We ran DFT-r2SCAN on dissolved Hf in Ru2Al3 (I4/mmm) (rich limits set by the pure elements or spontaneous vacancies, ignoring other compounds) (remark: this method missed its lab check; this route is in doubt) and found that its equilibrium activation energy of diffusion by Ru vacancies, from its most stable site (Ru-rich) is 8.64 eV, its equilibrium activation energy of diffusion by Al vacancies, from its most stable site (Ru-rich) is 3.50 eV, its equilibrium activation energy of diffusion by Ru vacancies, from its most stable site (Al-rich) is 3.60 eV and its equilibrium activation energy of diffusion by Al vacancies, from its most stable site (Al-rich) is 4.84 eV.